Computed values

compound  space group  system  theory  remark  substitution energy [eV]
MgCd2Zn2S5  R3m  Te atom occupying a S lattice site (site 2 of 5), 1 out of 20  r2SCAN+D3(BJ)  doubtful: it includes the strain energy of another functional's geometry  1.86